- reduced-density amorphous InGaZnO₄ (ρ = 5.24 g cm⁻³), In atom (with a share of the trapped electrons; neighbours O at 2.06, 2.14 and 2.17 Å; nearest metal In at 2.84 Å; 1.57 Å from the defect) at an O vacancy holding one H (charge -1; as H on metal; the missing O was bonded to 2 In and 1 Zn; nearest metals In at 1.6 Å, In at 1.8 Å, Zn at 2.2 Å, Zn at 2.6 Å and In at 3.4 Å): HSE06 on r2SCAN geometries (remark: such values missed their lab check, which had only other elements; a learned potential made the glass; metals trap two of the electrons, and in HSE06 such forms are almost never as stable as charge +1) ¹¹⁵In C_Q 315 MHz, asymmetry ηQ of the quadrupole coupling tensor 0.29